First-principles data

Formula & Symmetry & Case & Functional & Remark & Result \\
\hline
Si$_{28}$B$_6$P$_4$O$_{75}$ model of BPSG with three B and two P for every 14 Si & - & one N2 molecule, guest stationary in the most stable position of one cell, its centre 2.82 Å from the nearest atom of the empty glass, nearest guest–host pair N–O at 2.91 Å & r²SCAN+rVV10 & the glass is a bond-switching model & net charge of the molecule from Bader analysis 0.00 e; internuclear distance of the molecule's bond 1.112 Å; largest atomic displacement u$_{max}$ (glass atoms only) 1.08 Å; ΔE$_{strain}$ of the amorphous host 0.05 eV; residual strain energy E$_{strain}$ after removing the gas 0.04 eV \\
gas-phase dissociation Hf(NH2)2(NMe2)2 → Hf(NH2)2(NMe2) + NMe2 & - & - & ωB97M-V//ωB97X-D3(BJ) & not checked against measurements & D_0 4.08 eV \\
hydrogen-terminated Si(110) surface & - & reaction H* + H* → H2(g) (recombinative desorption) at two bonded surface atoms (Si-H and Ge-H), cell cross-section 1.25 nm² parallel to the surface & HSE06-D3(BJ)//r²SCAN+rVV10 with a ωB97M-V cluster correction & not checked against measurements; other bonds change too; the surface rearranged as it relaxed & ΔE to the non-interacting products (reaction energy) 1.93 eV; ΔE(ads. products), pre-desorption reaction energy 1.84 eV; ΔE$_{des}$ of the gaseous product 0.08 eV \\
a-InGaZnO$_4$ (cooling rate 270 K/ps) & - & In atom (bonded to 5 O; 2.63 Å from the defect) at an O vacancy (charge +2; the missing O was bonded to 2 In and 1 Ga; nearest metals Ga at 1.9 Å, In at 2.4 Å, In at 2.6 Å, Ga at 3.5 Å and Ga at 3.5 Å) & DFT-r2SCAN & not checked against measurements; a learned potential made the glass; without the cell's charged background, about 0.2 eV higher per unit of positive charge; with the core hole its sign may differ & In 1s binding energy shift without final-state effects, relative to the In average in the defect-free film 0.80 eV; initial-state In 1s core-level binding energy shift relative to the same atom in the defect-free structure 0.47 eV \\
3-cation-layer free-standing (11$\bar{2}$0) slab of hexagonal wurtzite AlN (P63mc) & - & without adsorbed species & r²SCAN+rVV10 & not checked against measurements & average nearest-neighbour bond length in cation plane 1 counted inwards from the surface (mean of upper and lower faces) 1.817 Å; average nearest-neighbour bond length in cation plane 2 counted inwards from the surface (mean of upper and lower faces) 1.886 Å \\
unsupported (110) slab of rutile TiO$_2$ (space group P42/mnm) containing 4 cation layers & - & 2×1 lateral supercell (A = 38 Å²), top and bottom surfaces each carrying 5 H$_2$O & r²SCAN+rVV10 & not checked against measurements & layer-resolved ECoN averaged over both slab faces, cation layer 1 from the surface 5.8; layer-resolved ECoN averaged over both slab faces, cation layer 2 from the surface 5.9 \\
diamond cubic silicon & Fd$\bar{3}$m & $\mathrm{C_{Si}}$-$\mathrm{Zn_{Si}}$ associate, charge 0, spin 1, about C3v symmetry, nucleus: Si with 4 Si at 2.35 to 2.37 Å, 3.86 Å from the atom with the most spin, mean of 6 alike & r²SCAN on HSE06 geometries & the isotropic part lacks core polarization & isotropic HFCC of ²⁹Si -8.46 MHz; ²⁹Si dipolar hyperfine coupling T (A∥ = a$_{iso}$ + 2T) -2.40 MHz \\
(111) face of bare copper & - & ordered monolayer of the thiol C4H10S (R-SH → RS* + ½ H2, R = butyl) & r²SCAN+rVV10 on rev-vdW-DF2 geometries & this kind of calculation missed its lab check; without the metal adatoms that real thiolates bind & grafting density giving the lowest per-molecule energy (of 3.64, 4.55 and 5.21) 3.64 molecules/nm² \\
borosilicate glass with a 4:15 molar ratio of boron to silicon (model composition Si$_{30}$B$_8$O$_{72}$) & - & one Ar atom, at the bottleneck of one simulation cell, within a ring of 6 Si, 2 B and 8 O, centered 2.02 Å from the nearest atom of the unperturbed glass, shortest contact Ar···O 2.57 Å & r²SCAN+rVV10 & not checked against measurements; the glass is a bond-switching model & permeation activation energy E$_P$ (maximum along the most favorable pathway through the glass, measured from the free gas) 1.26 eV; migration energy E$_m$ (deepest site to the peak of the lowest-barrier path across the glass) 1.52 eV; zero-point contribution to the permeation barrier 0.02 eV \\
amorphous Ga-Zn oxide (Ga:Zn = 1:5) & - & Ga atom (neighbours O at 1.83, 1.83, 1.99 and 2.21 Å; H at 1.60 Å; nearest metal Zn at 2.91 Å; 1.6 Å from the defect) at an O vacancy holding one H (charge -1; as H on metal; the missing O was bonded to 2 Ga and 1 Zn; nearest metals Ga at 1.7 Å, Zn at 1.8 Å, Ga at 2.5 Å, Zn at 3.1 Å and Zn at 3.3 Å) & DFT-r2SCAN & not checked against measurements; a learned potential made the glass; metals trap two of the electrons, and in HSE06 such forms are almost never as stable as charge +1; without the cell's charged background, about 0.2 eV higher per unit of positive charge; with the core hole its sign may differ & Ga 1s binding energy shift without final-state effects, relative to the Ga average in the defect-free film -0.03 eV; initial-state Ga 1s core-level binding energy shift relative to the same atom in the defect-free structure -0.03 eV \\
rutile TiO$_2$ with 2 Ti replaced by Sc and 1 oxygen vacancy in a supercell of 8 formula units & - & lowest-energy ordering sampled, (110) thin film, biaxial misfit strain of +2%, Imm2 structure & r²SCAN+rVV10 & not checked against measurements; for one orientation of the dopants & calculated band gap 2.52 eV \\
a-HfO$_2$ slab with 6.7 surface OH per nm² & - & reaction [C6H6N]* + MoO2Cl2 → Cl* + [C6H6N]MoO2Cl at a full inhibitor layer of aniline (bound by aniline + OH* → C6H6N* + H2O; 4.2 per nm²), less one molecule per cell,, 1.19 nm² supercell, gas pressure 10 Pa & transition-state theory on HSE06-D3(BJ)//r²SCAN+rVV10 & not checked against measurements; from a constrained structure, not a true saddle; one patch of a glass that a learned potential made; the constraint may raise the top; with estimated vibrations & log10 of the first-order rate constant for reaction of the adsorbed species, in s⁻¹, at 400 °C 3.6 \\